DFT results

We ran r²SCAN on AgGaSe2 [C2/m] and found that its DOS near E$_F$ (about ±0.4 eV) is 0.290 states/eV per atom.
We ran GGA-PBEsol on a Ru substitutional on Zr (RuZr) in AlB2-type zirconium diboride (1 of 8 replaced) and found that its DOS near E$_F$ (about ±0.4 eV) is 0.232 states/eV per atom.
We ran r²SCAN+SOC on Ti$_2$PSb [#194] and found that its DOS near E$_F$ (about ±0.4 eV) is 0.453 states/eV per atom.
When a neutral C monovacancy (VC) in La$_3$TlC [#221] (supercell of 35 atoms) is calculated with HSEsol, the DOS near E$_F$ (about ±0.4 eV) is 0.495 states/eV per atom.